## ZrCl<sub>4</sub> on fluorinated alpha-Al<sub>2</sub>O<sub>3</sub>(0001) with 15.3 bridge-bonded F per nm², coverage 0.73 per nm², intact
RPA@PBEsol//r2SCAN+rVV10 results
remark: not checked against measurements
adsorption energy (negative if bound): -0.25 eV

## EtNH2 adsorbed on bare Ru(0001), coverage 0.99 per nm², intact
rev-vdW-DF2 results
remark: the same calculation in r2SCAN+rVV10 missed its lab check
adsorption energy (negative if bound): -1.43 eV

## CH3NCH2 adsorbed on Al/Rh-terminated RhAl(110)
r2SCAN+rVV10//rev-vdW-DF2 results
remark: the same calculation in rev-vdW-DF2 missed its lab check
adsorption energy (negative if bound): -1.48 eV
formation energy (against CH4(g), NH3(g) and H2(g)): 2.01 eV

## Zr(NMe2)4 adsorbed on bare Si(100), with buckled dimers (p(2×2)), coverage 0.85 per nm², intact
ωB97M-V//r2SCAN+rVV10 results
remark: the same calculation in r2SCAN+rVV10 missed its lab check
adsorption energy (negative if bound): -4.76 eV

## CH<sub>3</sub>Cl adsorbed on Al-terminated theta-CuAl<sub>2</sub>(001)
r2SCAN+rVV10//rev-vdW-DF2 results
remark: the same calculation in rev-vdW-DF2 missed its lab check
adsorption energy (negative if bound): -0.34 eV
formation energy (against CH4(g), HCl(g) and H2(g)): 0.61 eV

## SiH<sub>4</sub> on Cl-covered, Si-terminated TiSi<sub>2</sub>(111) (C54 phase, Cl coverage 10.3 nm⁻²), 1.36 nm² cell
r2SCAN+rVV10//rev-vdW-DF2 results
remark: the same calculation in rev-vdW-DF2 missed its lab check on clean surfaces; the surface itself rearranges; the layer rearranges into a lower form than its reference; the layer has a lower arrangement that the search missed; may include a further rebuilding of the surface
adsorption energy (negative if bound): -0.19 eV

## Ni(CO)<sub>4</sub>/NiSi(111) with mixed Ni/Si termination
r2SCAN+rVV10//rev-vdW-DF2 results
remark: the same calculation in rev-vdW-DF2 missed its lab check; some starts fell apart, so it may be short-lived
adsorption energy (negative if bound): -1.47 eV
formation energy (against Ni(s), CH4(g), H2O(g) and H2(g)): 7.85 eV

## TiF<sub>4</sub> bound to hydroxylated monoclinic ZrO<sub>2</sub>(-111), areal density of bridging OH 4.5/nm², coverage 0.75 per nm², intact
RPBE-D3//r2SCAN+rVV10 results
remark: not checked against measurements; a bond of the surface opens
adsorption energy (negative if bound): -2.09 eV

## HBr on the hydroxylated (-111) facet of monoclinic-phase HfO<sub>2</sub> bearing both terminal (2.3 nm⁻²) and bridging (2.3 nm⁻²) OH, coverage 0.76 per nm², intact
RPA@PBEsol//r2SCAN+rVV10 results
remark: not checked against measurements; at best metastable, as a reacted form is lower in r2SCAN+rVV10
adsorption energy (negative if bound): -0.42 eV

## SiH3(NiPr2) adsorbed on amorphous InGaZnO4 with 6.9 OH per nm², coverage 0.86 per nm², intact
ωB97M-V//r2SCAN+rVV10 results
remark: not checked against measurements; one small patch, and a learned potential made the glass; the surface is metastable, as it has a lower form
adsorption energy (negative if bound): -0.97 eV

## C<sub>2</sub>H<sub>4</sub> on Si-terminated tetragonal WSi<sub>2</sub>(112)
optB88-vdW//rev-vdW-DF2 results
remark: the same calculation in rev-vdW-DF2 missed its lab check
adsorption energy (negative if bound): -1.36 eV
formation energy (against CH4(g) and H2(g)): 0.95 eV

## SiBr(CH<sub>3</sub>)<sub>3</sub> on Mo(110)
RPBE//rev-vdW-DF2 results
remark: the same calculation in rev-vdW-DF2 missed its lab check
adsorption energy (negative if bound): 0.15 eV
formation energy (against CH4(g), SiH4(g), HBr(g) and H2(g)): 0.26 eV

## PhSH adsorbed on amorphous SiO2 with 4.1 OH per nm², coverage 0.69 per nm², intact
ωB97M-V//r2SCAN+rVV10 results
remark: the same calculation in r2SCAN+rVV10 missed its lab check; one small patch, and a learned potential made the glass; the surface is metastable, as it has a lower form
adsorption energy (negative if bound): -0.98 eV

## Si-terminated IrSi(011) slab (axes b < a < c) carrying adsorbed SiFI3
RPBE//rev-vdW-DF2 results
remark: the same calculation in rev-vdW-DF2 missed its lab check; some starts fell apart, so it may be short-lived
adsorption energy (negative if bound): 0.36 eV
formation energy (against HF(g), SiH4(g), HI(g) and H2(g)): -2.45 eV

## hexafluoroacetylacetone (enol) adsorbed on bare Si0.5Ge0.5(100), with buckled dimers (p(2×2)), coverage 0.82 per nm², intact
ωB97M-V//r2SCAN+rVV10 results
remark: the same calculation in r2SCAN+rVV10 missed its lab check; one random arrangement of the alloy
adsorption energy (negative if bound): -3.00 eV

## HCOOH adsorbed on a-Si<sub>2</sub>N<sub>2</sub>O (1.7 NH<sub>2</sub> nm⁻², 3.4 OH nm⁻², 3.4 NH nm⁻²), coverage 0.85 per nm², intact
RPBE-D3//r2SCAN+rVV10 results
remark: not checked against measurements; one small patch, and a learned potential made the glass; the surface is metastable, as it has a lower form
adsorption energy (negative if bound): -0.84 eV

## IrCp(CO)2 adsorbed on Ir(111)
r2SCAN+rVV10//rev-vdW-DF2 results
remark: the same calculation in rev-vdW-DF2 missed its lab check
adsorption energy (negative if bound): -4.08 eV
formation energy (against Ir(s), CH4(g), H2O(g) and H2(g)): 7.54 eV

## O adatom on GaN(0001) with 3/4 of the top-layer Ga atoms capped by OH and 1/4 by H<sub>2</sub>O, coverage 0.95 per nm²
rev-vdW-DF2//r2SCAN+rVV10 results
remark: not checked against measurements; the slab has an unscreened polarization field; the surface is metastable, as it has a lower form; a bond of the surface opens
adsorption energy (negative if bound): -2.17 eV
adsorption energy (against half a free O2 molecule): 0.91 eV

## H<sub>2</sub>O on Rh(211)
rev-vdW-DF2 results
remark: this method missed its lab check
adsorption energy (negative if bound): -0.65 eV

## Me3In on the clean (111) face of Cu<sub>2</sub>O, coverage 0.81 per nm², intact
rev-vdW-DF2//r2SCAN+rVV10 results
remark: not checked against measurements; partly dissociated, with a bond stretched by over 18%; the surface is metastable, as it has a lower form
adsorption energy (negative if bound): -1.90 eV

## SiCl<sub>4</sub> adsorbed on bare bixbyite-structured In<sub>2</sub>O<sub>3</sub>(111), coverage 0.56 per nm², intact
HSE06-D3//r2SCAN+rVV10 results
remark: not checked against measurements; at best metastable, as a reacted form is lower in r2SCAN+rVV10
adsorption energy (negative if bound): -0.84 eV

## Cu(111) with adsorbed ZnCl<sub>2</sub> and no other surface species or termination layer, coverage 1.14 per nm², intact
vdW-DF2 results
remark: the same calculation in r2SCAN+rVV10 missed its lab check; at best metastable, as a reacted form is lower in r2SCAN+rVV10
adsorption energy (negative if bound): -0.79 eV

## NbCl<sub>5</sub> adsorbed on the clean NiAl(110) surface, coverage 1.08 per nm², intact
r2SCAN+rVV10 results
remark: this method missed its lab check
adsorption energy (negative if bound): -2.26 eV

## H2O adsorbed on β-Si3N4(0001) with 6.0 F and 6.0 NH per nm², coverage 0.67 per nm², intact
CCSD(T)-corrected RPA+rSE//r2SCAN+rVV10 results
remark: not checked against measurements
adsorption energy (negative if bound): -0.39 eV